{"formula": "vacuum-separated Hf0.5Zr0.5O2 (100) slab containing 6 cation planes and constructed from the non-centrosymmetric orthorhombic structure (space group Pca2_1)", "case": "polar axis c, alternating Hf and Zr cation planes, 1×2 surface supercell, unpassivated, 2 Sm_Hf + 1 V_O per 51 Å² cell, dopants in the middle layers", "xc": "r2SCAN+rVV10", "remark": "not checked against measurements; the doped film is only metastable; includes a rearrangement of a face", "solution energy of Sm taking up bixbyite Sm2O3 and giving off monoclinic HfO2 [eV per Sm]": 0.727}